First-principles data

NbRuCoAl (space group No. 99), ε<sub>biax</sub> = -1.6% in the (001) plane; DFT (PBEsol) (remark: without LO-TO splitting); ω<sub>max</sub>(Γ): 374 cm^-1
Al2PAs (space group P-4m2), +5.4% shear strain between [100] and [001]; DFT (PBE) (remark: without LO-TO splitting); ω<sub>max</sub>(Γ): 410 cm^-1